Simulation summary

compound  case  functional  remark  E_seg (vs. film center, < 0 favorable) [eV per Sr]
free-standing 6-cation-layer (0001) slab of hexagonal P-3m1 La₂O₃  indexed on a 3.9 × 3.9 × 6.1 Å cell, 2×2 cell, bare, 2 Sr for La and 1 O vacancy per 53 Å² cell, dopants in the second cation layer  LDA on r²SCAN+rVV10 geometries  the same calculation in r2SCAN+rVV10 missed its lab check  0.004
Pca2_1 ZrO₂ (010) slab in vacuum (6 cation layers)  Sr-doped in the second cation plane, 1 Zr replaced and 1 O removed per 2×1 cell of 54 Å², no adsorbates, polar axis c  LDA on r²SCAN+rVV10 geometries  the same calculation in r2SCAN+rVV10 missed its lab check; includes a rearrangement of a face with the dopants in the middle  0.410